{"compound": "tetragonal Al₂CuRh", "space_group": "P4/mmm", "method": "r²SCAN", "density [g/cm³]": 6.976, "mean distance to the nearest neighbour [Å]": 2.573, "mean distance from Rh to its 8 nearest neighbours [Å]": 2.573, "mean distance from Cu to its 8 nearest neighbours [Å]": 2.573}
{"compound": "CaFeCoP2", "space_group": "I-4m2", "method": "optB88-vdW+U", "remark": "doubtful: it relaxed to a cell whose proportions differ from the given one's by over 8%", "volume [Å³/atom]": 15}
{"compound": "hexagonal Cu₄V₃", "space_group": "P6/mmm", "method": "GGA-PBEsol", "elastic constant C33 [GPa]": 313.5, "elastic constant C44 [GPa]": 14.74, "Poisson's ratio (Hill average)": 0.391}
{"compound": "orthorhombic Al₃NiPd₂Rh₃Zn₃", "space_group": "Imm2", "method": "r²SCAN", "calculated band gap [eV]": 0.0}
{"compound": "orthorhombic CdCu₂GeS₂Te₂", "space_group": "Fmm2", "method": "PET-MAD-S 1.6 (machine-learned potential)", "bulk modulus [GPa]": 59}
{"compound": "Sc3YAl8", "space_group": "P3m1", "method": "vdW-DF-C09", "calculated band gap [eV]": 0.0}
{"compound": "trigonal C₂In₂WZr₃", "space_group": "P3m1", "method": "PET-MAD-S 1.6 (machine-learned potential)", "volume [Å³/atom]": 17}
{"compound": "HfVTi2S8", "space_group": "P3m1", "method": "rVV10", "net magnetic moment [μB/atom]": 0.1}
{"compound": "tetragonal Co₅Rh₄Ru", "space_group": "P4/mmm", "method": "r²SCAN", "volume [Å³/atom]": 13}
{"compound": "orthorhombic Li₃Se₂Te₂V", "space_group": "Cmm2", "method": "MACE-MPA-0 (machine-learned potential)", "remark": "without LO-TO splitting", "highest zone-center phonon frequency [cm-1]": 401}
{"compound": "2H-SiC", "space_group": "P63mc", "system": "+4.5% shear strain between [1-100] and [11-20]", "method": "r²SCAN", "lowest optical phonon at the zone centre (negative if imaginary) [cm⁻¹]": 267.4, "mean electronic relative permittivity": 6.609, "long-wavelength refractive index (mean over directions)": 2.571, "experimental value": "unstrained SiC (2H, P63mc): electronic permittivity = 6.51 (in the basal plane), refractive index = 2.6686 (at 500 nm)"}
{"compound": "tetragonal CrNi₄", "space_group": "I4/m", "method": "BLYP", "density of states within about 0.2 eV of the Fermi level [states/eV per atom]": 1.403}
{"compound": "cubic AgAlCl₆Rb₂", "space_group": "Fm3̄m", "method": "LDA (VWN)", "calculated smallest direct gap [eV]": 1.975}
{"compound": "trigonal Hf₂SSe₅Zr", "space_group": "P3m1", "system": "-1.5% [112̄0] uniaxial strain, lateral dimensions fixed", "method": "optB88-vdW", "calculated band gap [eV]": 0.3}
{"compound": "monoclinic Ag₂CsKO₄", "space_group": "C2", "system": "(001) biaxial strain, ε∥ = -3%, ε⊥ = 0", "method": "r2SCAN+D3(BJ)", "calculated smallest direct gap [eV]": 1.746}
{"compound": "monoclinic Ag₂Al₃LiO₆", "space_group": "C2/m", "method": "HSE", "calculated smallest direct gap [eV]": 3.398}